First-principles data

When orthorhombic AuPtMo₂ (space group Cmmm) (on the lattice of Nb2PtAu) is calculated with revTPSS, the DOS near E_F (about ±0.2 eV) is 1.031 states/eV per atom and the mean carrier speed at the Fermi energy is 3.387 10⁵ m/s.
When rock-salt PbSe (space group Fm-3m) (-2.4% biaxial strain in the (110) plane) is calculated with HSE12, the computed lowest direct band-gap energy E_dir is 0.749 eV, the total energy per atom referenced to zero strain is 11.75 meV atom⁻¹ and the mean biaxial stress (tension positive) is -3.431 GPa. As measured, unstrained PbSe (rocksalt, Fm-3m) has a smallest direct gap of 0.29 eV (300 K, direct).
We ran PBEsol on rhombohedral La₂Ge₂Se (space group R-3m) (+1.5% shear strain between [0001] and [11-20]) (remark: without LO-TO splitting) and found that its maximum zone-center phonon frequency (no LO-TO splitting) is 203 cm⁻¹.
We ran PET-OMAD-S (machine-learned potential) on monoclinic Al₂Ag₂SeS₃ (space group C2) and found that its heat of formation is -0.7 eV atom⁻¹.
When orthorhombic Al₃P₂As (space group Imm2) (+1.6% biaxial strain in the (001) plane, other dimensions held) is calculated with PBEsol, the computed lowest direct band-gap energy E_dir is 1.517 eV.
When tetragonal CdTaHf (space group P4/nmm) (on the lattice of HfTaAg) is calculated with r2SCAN, the average nearest-neighbour interatomic distance is 2.861 angstrom and the average Cd-site bond length (14 nearest neighbors) is 3.119 angstrom.
We ran r2SCAN on B20 AlPt (space group P2₁3) (+1.5% shear strain between [110] and [001]) (remark: without LO-TO splitting) and found that its maximum zone-center phonon frequency (no LO-TO splitting) is 344 cm⁻¹.
When rhombohedral CdB₂TiO₆ (space group R-3) is calculated with GAM, the average high-frequency dielectric constant is 4.531, the direction-averaged n(0) is 2.129 and the birefringence (n_e − n_o) is -0.226.